First-principles data

1. Ga2Mg2S5, 2D sheet, two layers, parallel, S over a deeper S: DFT-LDA electron affinity 4.44 eV
2. GaTeSiAs, 2D sheet, two layers, turned 180°, Te over Si: r2SCAN+D3(BJ) (remark: doubtful) electron affinity 4.58 eV
3. Po3Bi2, sheet, two layers, turned 180°, Po over Po: TM electron affinity 4.38 eV
4. MgCaSbI, 2D sheet, two layers, parallel, I over Ca: r2SCAN meta-GGA electron affinity 3.56 eV
5. PbAt2, sheet, two layers, turned 180°, At over At: HSE06 hybrid DFT electron affinity 3.71 eV
6. ZnPbSeTe, 2D sheet, two layers, turned 180°, Se over a hollow: HSE06+D3 (remark: doubtful) electron affinity 4.25 eV
7. BSe, sheet, two layers, parallel, Se over B: MS-B86bl electron affinity 2.76 eV
8. VSe2H, 2D sheet, two layers, parallel, Se over V: rVV10 electron affinity 4.59 eV
9. GaSe, sheet, two layers, turned 180°, Se over Se: r2SCAN+D4 electron affinity 3.74 eV
10. NiO2, 2D sheet, two layers, parallel, O over a deeper O: HSE06+D3 electron affinity 6.80 eV
11. Sb2S2Te, sheet: DFT (PBEsol) electron affinity 4.73 eV
12. Bi2Pb2S5, 2D sheet, two layers, parallel, S over a deeper S: rev-vdW-DF2 electron affinity 5.45 eV
13. Sb2SSe2, 2D sheet: HSE03 electron affinity 4.79 eV
14. NbS2H, 2D sheet, two layers, turned 180°, S over Nb: r2SCAN+rVV10 electron affinity 4.38 eV
15. ordered AgBr0.5I0.5, 2D sheet, two layers, parallel, I over a hollow: rev-vdW-DF2 (remark: doubtful) electron affinity 5.09 eV
16. SnZnS2, sheet: r2SCAN meta-GGA (remark: doubtful) electron affinity 3.16 eV
17. GeP, 2D sheet, two layers, parallel, P over a deeper P: HLE17 electron affinity 5.43 eV
18. AlGaSeS, 2D sheet, two layers, turned 180°, Se over S: HISS (remark: doubtful) electron affinity 3.22 eV
19. Ga2TeSe, sheet, two layers, turned 180°, Se over a hollow: HSEsol (remark: doubtful) electron affinity 3.64 eV
20. SiP, 2D sheet, two layers, turned 180°, P over Si: DFT-LDA electron affinity 4.83 eV
21. SiS2, sheet, two layers, turned 180°, S over a deeper S: rVV10 electron affinity 5.33 eV
22. ZrSeHI, 2D sheet, two layers, turned 180°, Se over I: HLE17 (remark: doubtful) electron affinity 4.01 eV
23. SnAt2, 2D sheet, two layers, turned 180°, At over At: LDA+SOC electron affinity 4.21 eV
24. CrSCl, 2D sheet: DFT-LDA (remark: doubtful) electron affinity 5.26 eV
25. LaFI2, 2D sheet, two layers, parallel, I over I: r2SCAN meta-GGA electron affinity 3.70 eV
26. PbZnSe2, sheet: r2SCAN+rVV10 (remark: doubtful) electron affinity 2.47 eV
27. ordered Sn0.5Ge0.5Te, 2D sheet: r2SCAN+rVV10 (remark: doubtful) electron affinity 4.36 eV
28. CdBr2, 2D sheet, two layers, turned 180°, Br over Br: PBEsol+D3 electron affinity 4.27 eV
29. Ga2Mn2Se5, 2D sheet, two layers, parallel, Se over Ga: HSE06 hybrid DFT (remark: doubtful) electron affinity 4.05 eV
30. Te2As2S, sheet, two layers, parallel, Te over As: sX-LDA electron affinity 4.24 eV
31. SrH2S2, 2D sheet: PBEsol+D3(BJ) electron affinity 1.13 eV
32. In2Ca2S5, 2D sheet: DFT-LDA electron affinity 5.08 eV